r²SCAN+rVV10 run on Hf/Ag(100), single adatom at a close-packed step (remark: this method missed its lab check on metal adatoms; one such structure, met by chance) finished: E_ads (free-atom reference) after it has entered or rearranged the surface = -4.772 eV
r²SCAN+rVV10 run on a single Ru adatom on Ru(0001) with a quarter monolayer of Cl (remark: this method missed its lab check on metal adatoms; the slab's magnetism may be an artefact; the added element's arrangement is assumed; one such structure, met by chance) finished: E_ads (free-atom reference) after it has entered or rearranged the surface = -5.423 eV
r²SCAN+rVV10 run on isolated Ti adatom on the bare InAs(110) surface (remark: this method missed its lab check on metal adatoms; functionals disagree on its spin; one such structure, met by chance) finished: E_ads (free-atom reference) after it has entered or rearranged the surface = -3.966 eV
r²SCAN+rVV10 run on individual B atom on the (111) surface of Al (remark: not checked against measurements; one such structure, met by chance) finished: E_ads (free-atom reference) after it has entered or rearranged the surface = -5.104 eV
r²SCAN+rVV10 run on a single W adatom on Cu(100) with Au in a quarter of its top layer (remark: this method missed its lab check on metal adatoms; a lower site may have been missed; functionals disagree on its spin; the added element's arrangement is assumed; one such structure, met by chance) finished: E_ads (free-atom reference) after it has entered or rearranged the surface = -5.064 eV
r²SCAN+rVV10 run on isolated Mo adatom on Pt(111) covered with 0.25 ML of N (remark: this method missed its lab check on metal adatoms; the program warned about an electronic state; the added element's arrangement is assumed; one such structure, met by chance) finished: E_ads (free-atom reference) after it has entered or rearranged the surface = -5.231 eV
r²SCAN+rVV10 run on a single Rh adatom at a close-packed step of Au(100) (remark: this method missed its lab check on metal adatoms; functionals disagree on its spin; one such structure, met by chance) finished: E_ads (free-atom reference) after it has entered or rearranged the surface = -4.527 eV
r²SCAN+rVV10 run on a single C adatom on monolayer h-BN (remark: not checked against measurements; one such structure, met by chance) finished: E_ads (free-atom reference) after it has entered or rearranged the surface = -1.483 eV